First-principles data

r²SCAN predicts that Zn$_3$YN$_3$ (P6$_3$/mmc) (remark: without LO-TO splitting) has an ω$_{max}$(Γ) of 627 cm⁻¹.
r2SCAN+SOC gives Sb2S3 (R-3m) (remark: The undoped crystal's own electrons and holes change the coefficient by 10 μV/K or more up to 10¹⁸ per cm³ at 600 K and up to 10¹⁹ at 900 K, and the second set's often at heavier doping and lower temperature too. Those values hang on the gap, and on giving electrons and holes the same relaxation time. r2SCAN usually makes a gap too narrow. HSE06 gives these bands a gap of 0.70 eV) a σ/τ at zero doping and T = 300 K of 0.00015 ×10¹⁸ per Ω m s, a σ/τ at zero doping and T = 600 K of 0.055 ×10¹⁸ per Ω m s and a σ/τ at zero doping and T = 900 K of 0.53 ×10¹⁸ per Ω m s.